Computed values

r2SCAN+rVV10 gives Hf4Ge2Si4SbTe in Amm2 a formation energy of -0.60 eV per atom.